Calculated properties

formula; space group; theory; ΔE_f [eV per atom]
Pr7BBr12; R-3; r²SCAN+rVV10; -1.84
HfPuF7; P21; r²SCAN+U; -4.11
C12H16N2O4S2; P21; r²SCAN+rVV10; -0.29
Rb2YbMgSb2; P-4m2; r²SCAN+rVV10; -0.84
Ti2FeKO6; C2/c; r²SCAN+U; -2.67
Cu2Sr3As4; C2/m; r2SCAN; -0.89
KBiGeTe3; P3m1; r²SCAN+rVV10; -0.47
BiMg15; P-6m2; r2SCAN; -0.01
ordered Ba1.5Sr0.5Sn; Ibam; r2SCAN; -0.71
V2NbTi2B6; Cmmm; r2SCAN; -0.92
C10H12CuN2O8S2; P21/c; r²SCAN+rVV10; -0.50
TlCu2Se2O6; P-1; r2SCAN; -0.73